Calculated properties

| Crystal | Space group | Case | Theory | Remark | Result |
|---|---|---|---|---|---|
| the reaction Al(CH3)2(Cp)* → Al(CH3)2* + (Cp)* on Al/Cu-terminated η2-CuAl(001) (axes b < c < a) | - | - | harmonic transition-state theory on r²SCAN+rVV10//rev-vdW-DF2 | the same calculation in rev-vdW-DF2 missed its lab check on barriers | log10 of the rate constant of the forward reaction in s⁻¹ at 200 °C 9.5; log10 of the rate constant of the forward reaction in s⁻¹ at 300 °C 9.9; log10 of the rate constant of the forward reaction in s⁻¹ at 400 °C 10.1; log₁₀(k_−1/s⁻¹), reverse step, per site with θ = 1 for each reacting adsorbate, T = 300 °C 7.9; log10 of the reactive sticking coefficient at 300 °C 0.0 |
| a-WO3 | - | reaction W-O + NH3 → W-NH2 + H-O of one molecule with one W-O bond, at one 1.69 Å bond picked as typical, with the attacked W bonded to 6 O, and the leaving O to 1 W | PBE0-D3(BJ) on r²SCAN+rVV10 geometries | a learned potential made the glass; its cells are open ones, with large voids; the attacked bond doesn't fully break | calculated E_LUMO − E_HOMO at Γ for the TS cell 3.12 eV; calculated Γ–Γ gap of the periodic cell in the product configuration 3.58 eV |
| 4H-carborundum | - | B on the C site paired with Mg on the Si site, on the quasi-cubic site of C and the quasi-cubic site of Si, net spin 2 μB at charge +1 and 1 μB at charge 0, in a metastable form at charge 0 | DD-r²SCAN | one charge is never the lowest (negative U) | transition level ε(+/0) measured from the VBM 2.55 eV; donor ionization energy (+/0) 0.96 eV |
| gas-phase reaction RuOF4 + HCOOH → RuO(HCOO)F3 + HF | - | - | ωB97X-D3(BJ) | - | molar reaction entropy ΔrS at T = 298 K and p = 1 bar -30.4 J/(mol K); zero-point energy correction to the reaction enthalpy -5.6 kJ mol⁻¹ |
| monoclinic zirconium(IV) oxide | - | C on the O site paired with Ti on the Zr site, charge -1, spin 1/2, on the O site with 4 Zr at a mean 2.21 Å, about C1 symmetry, nucleus: C with 1 Ti at 1.99 Å and 3 Zr at 2.26 to 2.35 Å, part of the defect and with the most spin | r²SCAN on HSE06 geometries | this charge is never the stable one | spin-up minus spin-down electron count in the atom's Voronoi cell 0.692 electrons |
| Σ3 symmetric tilt grain boundary with (111) boundary plane and [1-10] tilt axis in CsCl-type RhAl | - | pulled along its normal at 0 K with the lateral lattice held, 28-site bicrystal 4.2 Å across at its narrowest with boundaries 12 Å apart, 450 eV cutoff | DFT-PBEsol | not checked against measurements; usually a few % past an instability | theoretical tensile strength from the maximum of the normal stress–strain curve 21.2 GPa |
| dissociation step CF(a) → C(a) + F(a) on Ru(0001) with a pre-existing adlayer of 5.9 I atoms per nm² | - | 1.02 nm² cell | harmonic transition-state theory on optB88-vdW//rev-vdW-DF2 | the same calculation in rev-vdW-DF2 missed its lab check on clean surfaces' barriers | log10 of the rate constant of the forward reaction in s⁻¹ at 200 °C 1.8; log10 of the rate constant of the forward reaction in s⁻¹ at 300 °C 3.8; log10 of the rate constant of the forward reaction in s⁻¹ at 400 °C 5.2; log₁₀(k_−1/s⁻¹), reverse step, per site with θ = 1 for each reacting adsorbate, T = 300 °C 1.5 |
| O-covered Pt(111) (0.25 ML, fcc sites, 2×2) | - | C atom (in C9H9O3Ru; bonded to O and Ru, and to Pt of the surface; C-O 1.17 Å, C-Ru 2.18 Å, C-surface Pt 2.02 Å) of the adsorbed product of the step Ru(dmbd)(CO)3 → C9H9O3Ru* + H* (Ru(dmbd)(CO)3 dissociates at a C-H bond of one of the diene's methyls; dmbd = 2,3-dimethylbutadiene), coverage 0.94 per nm² | r²SCAN ΔSCF on r²SCAN+rVV10 geometries | not checked against measurements; the program warned about the relaxation's electronic state; the product may have lower forms | shift in carbon 1s binding energy, after adding the work function of the surface without adsorbates, from that of carbon bonded to oxygen and ruthenium in Ru(dmbd)(CO)3 vapor -1.63 eV; initial-state part of the C 1s shift (relative to C bonded to O and Ru in gaseous Ru(dmbd)(CO)3, after adding the adsorbate-free surface's work function) 1.06 eV; final-state (screening) part of the C 1s shift (relative to C bonded to O and Ru in gaseous Ru(dmbd)(CO)3, after adding the adsorbate-free surface's work function) -2.69 eV |
| 2H-aluminium nitride | - | Mg on the Al site paired with Zn on the Al site, charge -1, spin 1/2, about Cs symmetry, nucleus: N with 2 Al at 1.86 Å, 1 Mg at 2.05 Å and 1 Zn at 2.11 Å, with the most spin | r²SCAN on HSE06 geometries | in a test radical the isotropic part was over 25% off the all-electron value | a_iso(¹⁴N) 32.6 MHz; ¹⁴N dipolar HFCC A_dip (A∥ = A_iso + 2A_dip) 27.8 MHz |
| amorphous In-Ga-O with In:Ga = 1:5 | - | O atom (bonded to 1 In and 3 Ga; 3.54 Å from the defect) at an O vacancy (charge +2; the missing O was bonded to 3 Ga; nearest metals Ga at 2.0 Å, Ga at 2.0 Å, Ga at 2.3 Å, Ga at 2.8 Å and Ga at 3.0 Å) | DFT-r2SCAN | such values missed their lab check; a learned potential made the glass | oxygen-17 quadrupolar coupling C_Q 2.88 MHz; electric-field-gradient (EFG) asymmetry η 0.61 |
| normal-density amorphous SiO2 generated by bond switching | - | one NO molecule, at one cell's bottleneck, centred 2.48 Å from the nearest atom of the undisturbed glass, closest contact O to O 2.63 Å, at the transition state | r²SCAN+rVV10 | the glass is a bond-switching model; the search can miss sites where the gas takes an electron or reacts | q_Bader(molecule) -0.01 e; integrated spin density on the molecule divided by the free-molecule value 0.97; molecular bond length 1.164 Å; maximum host-atom displacement 0.16 Å; energy cost of deforming the glass 0.08 eV |
| normal Si-Si bond close to the Si(001)/SiO2 interface in model 3 | - | 1.6 Å into the Si from interface 1, total charge 0, reaction: Si-Si + HCl → Si-Cl + H-Si | DFT-HSE06 | one path at one site in one model; not checked against measurements | energy of the reaction-path starting point relative to the neutral site and HCl at infinite separation 0.75 eV; energy of the final state with respect to the neutral site plus free HCl 1.25 eV |
| tetragonal hafnium(IV) silicate (HfSiO4) | I4_1/amd | F on the O site paired with Ti on the Hf site, charge -1, spin 1, about Cs symmetry, nucleus: Ti with 7 O at 2.11 to 2.36 Å, part of the defect and with the most spin | r²SCAN on HSE06 geometries | transition-metal guests' couplings missed their lab check; the orbital term is left out, and may be large; in a test radical the isotropic part was over 25% off the all-electron value | ⁴⁷Ti anisotropic hyperfine coupling b (A∥ = a + 2b) -4.69 MHz |
| a-CaMgSi2O6 | - | reaction Ca-O + NH3 → Ca-NH2 + H-O of one molecule with one Ca-O bond, at one 2.31 Å bond picked for a low transition state and for a low product, with the attacked Ca bonded to 6 O, and the leaving O to 1 Si and 2 Ca at angles of 108° and 132° to the bond, before the molecule comes | r²SCAN+rVV10 | a learned potential made the glass | partial charge of the attacked calcium from Bader analysis 1.66 e; Bader charge on the leaving O atom -1.56 e |
| aqueous cleavage of the Ge-O bond of Ge(GeH3)3-OGeH3 (a cluster model of germanium's native oxide) by acid hydrolysis with H3O⁺ | - | 3 further explicit waters, etchant at 1 mol/L, associative path | ωB97M-V/C-PCM//B3LYP-D4 | this method missed its lab check; rough, as its top isn't a saddle | free energy of activation ΔG_act (25 °C, max. rise from reactants or any prior minimum) 50.2 kJ mol⁻¹; log10 of the Eyring rate constant per bond (s⁻¹) at 25 °C and 1 M etchant 4.0 |
| substitutional chlorine impurity (Cl_O) in amorphous Ga2O3 | - | mean over sites | HISS | a learned potential made the glass; not checked against measurements | O vacancy filling energy relative to ½Cl2 (q = 0 empty, q = +1 filled, EF at the CBM, negative if exothermic) -0.25 eV |
| SiH2Cl2* → SiHCl2* + H* over RuSi(110) in the CsCl structure type, Ru/Si-terminated, carrying 2.1 TMM/nm² | - | 0.97 nm² cell, tmm: trimethylenemethane | r²SCAN+rVV10//rev-vdW-DF2 | the same calculation in rev-vdW-DF2 missed its lab check on clean surfaces' barriers; the surface itself rearranges; the layer rearranges into a higher form than its reference, and a lower one may exist | Ea,rev (from separately adsorbed products) 0.82 eV; TS energy vs. gas-phase reactant -1.16 eV; coverage-induced shift of the transition-state energy from its clean-surface value, both relative to the gas phase 0.35 eV |
| the aqueous conversion of [Ce(SO4)(OH)(H2O)7]⁺ (capped square antiprismatic, singlet, ligand bound by 1 sulfuryl O) to [Ce(SO4)(OH)(H2O)6]⁺ (square antiprismatic, singlet, ligand bound by 1 sulfuryl O) | - | balanced by liquid water; ligand, in any protonation state: sulfate | ωB97M-V/SMD//B3LYP-D4 with 12 explicit outer waters and a learned potential's vibrations | not checked against measurements; unsure by about 10 kJ/mol | ΔG⦵ at 25 °C 4.0 kJ mol⁻¹ |
| hydroxylated m-HfO2(001) at a bridging OH coverage of 7.6 nm⁻² | - | Cl atom (in Cl5Si2; bonded to Si; Cl-Si 2.23 Å) of the adsorbed product of the step O-H* + Si2Cl6 → O-Si(SiCl3)Cl2* + HCl (SiCl3 = trichlorosilyl), coverage 0.95 per nm² | PBEsol ΔSCF on r²SCAN+rVV10 geometries | its lab check passed, but had no case like this; the product may have lower forms | Cl 2p3/2 BE (vs. E_vac of the adsorbate-free surface, one-point calibration to experiment) 203.21 eV |
| amorphous In-Ga-Zn-O (In:Ga:Zn = 3:1:2) | - | Zn atom (with a share of the trapped electrons; neighbours O at 1.90, 2.08 and 2.35 Å; nearest metal Ga at 2.42 Å; 2.07 Å from the defect) at an O vacancy holding one H (charge -1; as H on metal; the missing O was bonded to 1 In, 1 Ga and 2 Zn; nearest metals Ga at 2.0 Å, Zn at 2.1 Å, Zn at 2.1 Å, In at 2.5 Å and Ga at 3.3 Å) | DFT-r2SCAN | not checked against measurements; a learned potential made the glass; it may ionize in a larger cell; metals trap two of the electrons, and in HSE06 such forms are almost never as stable as charge +1; without the cell's charged background, about 0.2 eV higher per unit of positive charge; with the core hole its sign may differ | Zn 1s binding energy shift in the initial-state approximation, relative to the Zn mean in the pristine film 0.72 eV; initial-state Zn 1s core-level shift (CLS) from the same atom's binding energy in the pristine structure 0.56 eV |
| amorphous Al3O3N | - | one N2 molecule, at one cell's lowest site, centred 2.11 Å from the nearest atom of the undisturbed glass, closest contact N to Al 2.33 Å | PBE0-D3(BJ) on r²SCAN+rVV10 geometries | not checked against measurements; a learned potential made the glass; for the intact gas, which may also react with the glass | dissolution energy (referenced to the free gas, negative if favorable) 2.32 eV |
| Cl transfer from adsorbed SiClCH3 to the Si/Ti-terminated C54-TiSi2(131) surface (unit cell with a < b < c) to give SiCH3* and Cl* | - | - | rev-vdW-DF2 | this method missed its lab check | transition-state energy relative to the adsorbed reactant 0.05 eV |
| first transition state in the aqueous cleavage of the Si-O bond of Si(OSiH3)2(CH3)-OSiH3 (a cluster model of a low-k organosilicate) by water (helped by F⁻) | - | 3 further explicit waters, etchant at 1 mol/L, associative path; at this point: Si-O forms | ωB97M-V/SMD//B3LYP-D4 | - | Si–O(leaving group) Wiberg bond index 0.59 |
| dissociation of adsorbed CH3CCC(CH3)O into adsorbed CH3CCCCH3 and O on the Co/Si-terminated CoSi2(110) surface | - | - | RPBE//rev-vdW-DF2 | the saddle has no imaginary mode on a rigid slab | transition-state energy relative to the adsorbed reactant 1.11 eV; TS energy vs. gas-phase reactant -0.67 eV |
| gas-phase oxidative addition of GeH4 to RhCl3 to form RhH(GeH3)Cl3 | - | - | transition-state theory with Eckart tunneling on PBE0-D3(BJ)//ωB97X-D3(BJ) | the same calculation in ωB97M-V missed its lab check on rates; a ground state's spin is unsure; part of the path wasn't followed, so the barrier may be higher; overstated, as the saddle lies below the reactants; may be far slower at low pressure | log10(k∞/cm³ molecule⁻¹ s⁻¹) at 100 °C -9.5; log10(k∞/cm³ molecule⁻¹ s⁻¹) at 200 °C -9.6; log10(k∞/cm³ molecule⁻¹ s⁻¹) at 300 °C -10.0; log10(k∞/cm³ molecule⁻¹ s⁻¹) at 400 °C -10.4 |
| amorphous In-Ga-Zn-O (In:Ga:Zn = 1:3:6) | - | O atom (neighbours Zn at 1.89 Å (which has 3 O), Zn at 1.99 Å (5 O), Zn at 2.00 Å (4 O), In at 2.23 Å (5 O)), defect-free, quenched sample 5, 1 eV broadening, energy scale calibrated to ZnO's measured peak | r²SCAN with a full core hole | such values missed their lab check; a learned potential made the glass | leading-edge position of the O K-edge XAS at σ_abs = 0.25 Mb 531.90 eV; center of mass of the O K-edge XAS spectrum between 528 and 548 eV 538.49 eV; location of the 1st of 3 maxima in the O K-edge absorption cross-section 533.0 eV; O K-edge absorption peak energy (2nd of 3 peaks) 535.5 eV; E_peak (O K-edge absorption, peak 3 of 3) 538.7 eV |
| amorphous In-Zn oxide (In:Zn = 1:2) | - | O atom (of a hydroxyl; neighbours In at 2.15 Å (which has 6 O), In at 2.16 Å (5 O); H at 1.005 Å; 1.01 Å from the defect) at interstitial H (charge +1; as a hydroxyl; nearest metals Zn at 2.2 Å, In at 2.5 Å, In at 2.7 Å, Zn at 2.8 Å and Zn at 2.9 Å), 1 eV broadening, energy scale calibrated to ZnO's measured peak | r²SCAN with half a core hole | not checked against measurements; a learned potential made the glass | absolute height of the 1st of 3 peaks in the oxygen K-edge absorption spectrum 0.67 Mb; σ_abs at O K-edge peak 2 of 3 1.24 Mb; photoabsorption cross-section σ at the 3rd of 3 O K-edge peaks 0.45 Mb |
| α-Al2O3(1-102) after hydroxylation, with 4.1 OH/nm² in terminal and 4.1 OH/nm² in bridging positions | - | surface O atom (bonded to 2 H and Al; donating an H bond to Cl; 0.2 Å above the adsorbate-free surface's top heavy atom) beside intact adsorbed HfCl4, coverage 0.82 per nm² | PBEsol ΔSCF on r²SCAN+rVV10 geometries | its lab check passed, but had no case like this; a bond of the surface opens | O 1s BE (vs. E_vac of the adsorbate-free surface, one-point calibration to experiment) 539.04 eV; O 1s chemical shift referenced to the substrate's own O 1s line 3.18 eV |
| the reaction PH2* → PH* + H* on Cu(111) | - | - | harmonic transition-state theory on rev-vdW-DF2 | this method missed its lab check on barriers | log10 of the rate constant of the forward reaction in s⁻¹ at 200 °C 8.0; log10 of the rate constant of the forward reaction in s⁻¹ at 300 °C 8.8; log10 of the rate constant of the forward reaction in s⁻¹ at 400 °C 9.4; log₁₀(k_−1/s⁻¹), reverse step, per site with θ = 1 for each reacting adsorbate, T = 300 °C 8.2 |
| SiClI3 adsorbed on Mo/Si-terminated tetragonal MoSi2(110) | - | - | rev-vdW-DF2 | - | nearest-neighbour distance from adsorbate Si to surface Si 2.60 Å; nearest-neighbour I_ads–Mo_surf distance 2.82 Å; Cl-Si bond length of the adsorbed species 2.13 Å; Si-I bond length of the adsorbed species 2.73 Å |
| reaction SiF3-OGa(OH)2(H2O) + HF2⁻ (aqueous Si–O cleavage, Ga silicate cluster model) | - | 3 further explicit waters, etchant at 1 mol/L, associative path | PBE0-D3(BJ)/SMD//B3LYP-D4 | this method missed its lab check; the change with temperature is unreliable; the metal has fewer neighbors than in many solids, so may react far more easily than its film; the metal may hold too few waters; forms with a further bridge, which can be much lower, were left out | log10 of the Eyring rate constant per bond (s⁻¹) at 80 °C and 1 M etchant 6.4 |
| MgZnO2(Pmc21):F_O 6.25%, 2.6×10²¹ cm⁻³ | - | ordered alloy, periodic array of neutral dopants, site beside 2 Mg and 2 Zn, at the undoped r2SCAN lattice, site symmetry m, no spin-orbit coupling | HSE06 on r²SCAN geometries | not checked against measurements; another form is close in energy, and other methods may prefer it | dopant scattering strength for electrons 1.88 eV from the band edge at scattering vector 0.96 Å⁻¹, as rms matrix element times cell volume 27 eV Å³ |